Task: estimate the r²SCAN on r²SCAN+rVV10 geometries result for a Si atom (in C4H10OSi; bonded to O and C, and to 2 O of the surface) of the adsorbed product of the step O-H* + O-Si(nPr)(OMe)2* → (O)2Si(nPr)(OMe)* + MeOH (earlier: Si(nPr)(OMe)3 binds at O-H and loses OMe as MeOH) on a-SiO$_2$ (4.1 OH/nm²) (coverage 0.69 per nm²) (remark: one small patch, and a learned potential made the glass; the surface is metastable, as it has a lower form; the product may have lower forms).
Answer: Bader charge of Si (ground state) 3.09 e, Bader charge of Si (with the core hole, counting its charge) 2.91 e and adsorbate's gain of Bader electrons with the core hole (which overstates the charge transfer) 0.37

Q: What does ωB97X-D3(BJ) give for gaseous TaH(CH3O)4?
A: The dipole moment is 1.76 D.